Computed values

Within HSE06, the vacancy–C complex (V_O–C_O) in HfO2 (Pca2_1, no. 29) (charge +3, spin 1/2, on the O site with 3 Hf at a mean 2.10 Å and the O site with 4 Hf at a mean 2.18 Å, about C1 symmetry, nucleus: O with 1 C at 1.40 Å and 3 Hf at 2.07 to 2.61 Å, 1.4 Å from the atom with the most spin) (remark: the electron may be partly the host's own) is found to have a smallest-magnitude principal value of the ¹⁷O hyperfine tensor of 5.08 MHz, a ¹⁷O HFC principal value A_ii (second largest in magnitude) of 6.84 MHz, a principal component of A(¹⁷O) with the largest absolute value of -48.9 MHz and a core-polarization contribution to the ¹⁷O isotropic hyperfine coupling constant of 14.3 MHz.